LC-ωPBE-D3(BJ)/SMD//B3LYP-D4 predicts that the aqueous oxidation of the Si-Si bond of SiH2F-SiH3 (a silicon cluster model) by peracetic acid with HF (3 additional explicit water molecules, 1 M preassociated etchant, stepwise oxidation) (remark: this method missed its lab check; in ωB97M-V/SMD it lies below a neighboring minimum, so is no barrier from that side) has a ΔG‡(TS1) vs. separated reactants (Si–O formation + H transfer, 25 °C) of 27.1 kJ/mol.

rev-vdW-DF2 predicts that HCO on Mo(321) with 3.6 preadsorbed N(CH3)2 per nm² (periodic surface cell of 1.11 square nanometres) has a q_Bader(ads) of -1.19 e, a ΔΦ_ads of 0.10 eV and a highest harmonic wavenumber of the adsorbate of 2890 cm⁻¹.